Simulation summary

Calculations on gas-phase protolytic ligand exchange between PtF6 and HN(CH3)2 forming Pt(N(CH3)2)F5 and HF with ωB97X-D3(BJ) (remark: spin-contaminated; a species has a lower, rearranged form) yield a Pt–N internuclear separation for the new bond in the first-listed product of 1.91 Å, a MBO(Pt–N) for the new bond in the first product of 0.96 and a q_Pt (Hirshfeld, product 1) of 0.86 e. Calculations on gaseous Pt(NH2)(acac) (name: (acetylacetonato)(amido)platinum) with ωB97X-D3(BJ) yield a Pt-N internuclear distance of 1.867 Å, a center–ligand internuclear distance R(Pt–O) of 2.009 Å, a smallest N–Pt–O valence angle of 136 °, a largest N–Pt–O bond angle of 137 ° and an angle O-Pt-O of 87 °.